DFT results

hexagonal Y3IrPd2Sn3 (P-62m); r2SCAN meta-GGA; yttrium electric field gradient (Vzz): -0.52 ×10²¹ V/m²; iridium electric field gradient (Vzz): 5.55 ×10²¹ V/m²; asymmetry parameter η of the Ir EFG tensor: 0.00; Ir NQCC (absolute value): 109 MHz; highest pure quadrupole resonance frequency of iridium: 54.7 MHz